1. low-cristobalite SiO$_2$(101) carrying 4.9 single (Q³) SiOH groups per 100 Å², reaction Al-O-H* + InMe3 → Al-O-InMe2* + CH4 (next cycle's ligand exchange; following O-H* + AlMe3 → O-AlMe2* + CH4 and then O-AlMe2* + H2O → O-AlMe(OH)* + CH4 and then O-AlMe(OH)* + H2O → O-Al(OH)2* + CH4; the grafted Al is bonded to one O and one OH of the surface), A$_{cell}$ = 1.63 nm²: r²SCAN+rVV10 (remark: the reference surface relaxed to a lower form; the starting fragment isn't quite the equation's) position of the slab's highest filled level on the vacuum scale following the reaction and release of any volatile product -6.82 eV, lowest unoccupied energy level of the product slab with respect to vacuum, without any gaseous by-product -1.06 eV, outward dipole moment change Δμ per cell after the reaction step, relative to the surface before it, excluding any gas-phase product 0.60 e Å
2. F/Ge(110) at a coverage of one F on every top-layer Ge atom, etch step (*Ge)GeF3 + H2O(g) → *GeH + GeF3(OH)(g) (H2O breaking the last Ge-Ge back bond; once the site has reacted with 2 F2), A$_{cell}$ = 1.36 nm²: r²SCAN+rVV10 (remark: its k-points omit Γ, so the gap may be too wide) highest occupied orbital energy of the initial slab on the absolute vacuum scale -7.70 eV, position of the slab's lowest empty level prior to reaction, with the vacuum level set to zero -5.71 eV